Simulation summary

GaVCGe, sheet
functional: MS2
remark: doubtful
work function: 4.2 eV

La5Ga4Al (space group P4/mmm), (101) surface, 7.3 Å film
functional: r²SCAN+SOC
work function: 3.3 eV

Hf2NiC (space group Cmcm), (110) surface, 13.1 Å film
functional: DFT-PBEsol
work function: 3.5 eV

(001) Ti3Ni surface (space group Cmcm, no. 63), thickness t = 6.1 Å
functional: DFT-PBEsol
work function: 4.2 eV

2H-MoSSe, atomically thin sheet, 4 ML
functional: SCAN
remark: doubtful
work function: 6.1 eV

(001) HfTiN surface (space group C2/m, no. 12), thickness t = 14.5 Å
functional: DFT-PBEsol
work function: 3.8 eV

(010) Hf2CoSn surface (space group P21/m, no. 11), thickness t = 3.6 Å
functional: HSEsol+SOC
work function: 3.8 eV

(110) Ir3PtGa4 surface (space group P4/mmm, no. 123), thickness t = 10.3 Å
functional: DFT-PBEsol
work function: 5.1 eV

(100) Mn4GaAl surface (space group Cmmm, no. 65), thickness t = 3.9 Å
functional: DFT-PBEsol
remark: doubtful
work function: 4.9 eV

YNiAl3 (space group Pnma), (010) surface, 4.0 Å film
functional: rev-vdW-DF2
work function: 4.0 eV

LaRu2GeSi (space group I4mm), (100) surface, 6.3 Å film
functional: DFT (r2SCAN)
work function: 4.1 eV

(110) LaRhP surface (space group I41md, no. 109), thickness t = 5.8 Å
functional: r²SCAN+SOC
work function: 3.3 eV

(100) LaPdAuSn2 surface (space group P4/nmm, no. 129), thickness t = 4.6 Å
functional: HSE12
work function: 4.2 eV

(10-10) Nb4V2Mo3 surface (space group P-3m1, no. 164), thickness t = 3.9 Å
functional: DFT (r2SCAN)
work function: 4.1 eV

V6Mo2Mn (space group C2/m), (010) surface, 4.3 Å film
functional: DFT (r2SCAN)
work function: 4.7 eV

(100) Ba3Au4 surface (space group Immm, no. 71), thickness t = 10.9 Å
functional: DFT (LDA)
work function: 2.2 eV

(001) Mg3ZnIn surface (space group C2/m, no. 12), thickness t = 9.3 Å
functional: hybrid DFT (HSE06)
work function: 4.2 eV

(110) PtNi2CuAl4 surface (space group P4mm, no. 99), thickness t = 10.3 Å
functional: hybrid DFT (HSE06)
work function: 4.8 eV

(001) Ti2Ge surface (space group P4/nmm, no. 129), thickness t = 14.2 Å
functional: hybrid DFT (HSE06)
work function: 3.7 eV

(110) In2Ge surface (space group Fm-3m, no. 225), thickness t = 9.5 Å
functional: DFT (r2SCAN)
work function: 4.2 eV

(10-10) Y3PTe2 surface (space group P-3m1, no. 164), thickness t = 7.1 Å
functional: DFT (r2SCAN)
work function: 3.5 eV

Sc2Cu2Sn (space group Cmmm), (110) surface, 11.9 Å film
functional: hybrid DFT (HSE06)
work function: 3.3 eV

Fe2CoB2 (space group P4/mbm), (101) surface, 3.8 Å film
functional: DFT (r2SCAN)
remark: doubtful
work function: 4.4 eV

(010) Sc3Rh surface (space group Pnma, no. 62), thickness t = 8.4 Å
functional: DFT-PBEsol
work function: 3.0 eV

HfZrS2Te2, Ti substituting for Hf in a sheet, 1 in 6
functional: HSEsol
remark: doubtful: this k-mesh is coarse for a metal
work function: 5.1 eV

(010) Ti5TaN6 surface (space group C2/m, no. 12), thickness t = 4.5 Å
functional: hybrid DFT (HSE06)
work function: 3.0 eV

(100) Ti3Ag surface (space group P4/nmm, no. 129), thickness t = 8.6 Å
functional: hybrid DFT (HSE06)
work function: 3.4 eV

TiCo3 (space group R-3m), (0001) surface, 18.4 Å film
functional: BEEF-vdW
remark: doubtful
work function: 4.8 eV

(11-20) Ag2Cu7 surface (space group R-3, no. 148), thickness t = 9.1 Å
functional: r²SCAN-L
remark: doubtful: the k-mesh, or the interpolation on it, may be too coarse
work function: 4.4 eV

(100) YPd5Al2 surface (space group I4/mmm, no. 139), thickness t = 6.1 Å
functional: DFT (r2SCAN)
remark: doubtful
work function: 4.2 eV

SrNi2Ga2 (space group Fddd), (010) surface, 7.8 Å film
functional: DFT-PBEsol
work function: 3.6 eV

(11-20) MoRu2Co surface (space group P-6m2, no. 187), thickness t = 4.0 Å
functional: WC
work function: 3.9 eV